First-principles data

Yb6Nb13C18 (R-3m)
functional: r2SCAN meta-GGA
energy of formation: -0.54 eV/atom

Pd9B2 (P-31m, #162)
functional: r2SCAN meta-GGA
energy of formation: -0.18 eV/atom

Tl3MgCdTa3O14 (R-3m, #166)
functional: r2SCAN+rVV10
energy of formation: -2.18 eV/atom

Au2InAl2Sn (Cmc21, #36)
functional: r2SCAN meta-GGA
energy of formation: -0.28 eV/atom

MoFe6Sb4 (I4mm)
functional: r2SCAN meta-GGA
energy of formation: 0.22 eV/atom

CsLuF4 (Pmma, #51)
functional: r2SCAN meta-GGA
energy of formation: -3.93 eV/atom

CsAg2I3 (P21, #4)
functional: r2SCAN+rVV10
energy of formation: -0.77 eV/atom

Ni2Te3O8 (C2/c)
functional: r2SCAN+U
energy of formation: -1.23 eV/atom